DFT results

With HSE06, we obtain for OsVLiGe [F-43m, no. 216] a calculated minimum direct energy gap of 1.553 eV and a hole effective mass mh* harmonically averaged over directions of 0.491 m_e.
Calculations on CdCu2SiO4 [C2/m, no. 12] (in the unit cell of Cu2ZnSiO4) with BEEF-vdW yield a calculated minimum direct energy gap of 1.471 eV.
Calculations on CuAuRb2Se2 [C2/m, no. 12] (in the unit cell of Rb2AuCuTe2) with PBEsol+D3(BJ) yield a calculated minimum direct energy gap of 1.394 eV.
Calculations on Ta4Ba5O15 [P-3m1, no. 164] (under uniaxial strain of -0.8% in the [1-100] direction) with HSE06 yield a calculated minimum direct energy gap of 4.696 eV, an energy relative to the unstrained structure of 0.587 meV atom⁻¹ and a σ (uniaxial, tension positive) of -1.646 GPa.
With SCAN0, we obtain for KCN [Pmmn] a calculated minimum direct energy gap of 8.201 eV.
With HSE06, we obtain for GaInLi2Se4 [I-4, no. 82] a calculated minimum direct energy gap of 2.852 eV.
With LDA, we obtain for TaBi2NaO6 [R3, no. 146] (-3% isotropic strain within the (10-10) plane) a calculated minimum direct energy gap of 3.019 eV.
Calculations on MgLiCsTe2 [I-4m2, no. 119] with QSGW yield a calculated minimum direct energy gap of 4.372 eV.
Calculations on InGaAl2N4 [R3m] with PBE0 yield a calculated minimum direct energy gap of 2.899 eV.
Calculations on Ga3P2As [I-4m2, no. 119] (-1% isotropic strain within the (001) plane) with DD-r2SCANH yield a calculated minimum direct energy gap of 2.260 eV.
Calculations on Fr2CdH4 [I4/mmm] (+5.4% shear strain between [001] and [110]) with PBEsol+SOC yield a calculated minimum direct energy gap of 1.511 eV.
Calculations on SrCa3S4 [P4/mmm] (-1.5% uniaxial strain along [110]) with HSE06 yield a calculated minimum direct energy gap of 3.387 eV, an energy relative to the unstrained structure of 2.170 meV atom⁻¹ and a σ (uniaxial, tension positive) of -1.960 GPa.
With M06-HF, we obtain for ScYLi2SeS3 [Pm, no. 6] a calculated minimum direct energy gap of 7.335 eV.
With HSE06, we obtain for Pb2Zn3SiP6 [C2, no. 5] a calculated minimum direct energy gap of 0.680 eV.
With HSE12s, we obtain for SnCdAg2S4 [Pm, no. 6] (under uniaxial strain of +4.5% in the [100] direction) a calculated minimum direct energy gap of 0.580 eV.
Calculations on Sc2Se3 [Immm] with PBEsol yield a calculated minimum direct energy gap of 1.155 eV. As measured, Sc2Se3 (Fddd) has a band gap of 2.13 eV.
Calculations on Hg3CdS4 [P-43m] (on the lattice of Hg3ZnS4) with rSCAN yield a calculated minimum direct energy gap of 0.315 eV.
With PBEsol, we obtain for FrTl2NbS4 [I-42m] a calculated minimum direct energy gap of 2.402 eV.
Calculations on Mg5SrAs4 [P-3m1, no. 164] (in the unit cell of SrMg5P4) with vdW-DF yield a calculated minimum direct energy gap of 1.574 eV.
Calculations on CsPbCl3 [R-3c] (on the lattice of CsPbBr3) with DD-RSH-CAM yield a calculated minimum direct energy gap of 4.360 eV.
With HSE06, we obtain for NbCs3O4 [Imm2, no. 44] a calculated minimum direct energy gap of 4.974 eV.
Calculations on Al3Ga2P5 [Imm2, no. 44] with PBEsol yield a calculated minimum direct energy gap of 1.455 eV.
With DD-r2SCANH, we obtain for Al3BNP3 [Cm] a calculated minimum direct energy gap of 1.118 eV.
With HSE06, we obtain for CsHF [C2/m, no. 12] (under 3 GPa pressure) a calculated minimum direct energy gap of 7.344 eV.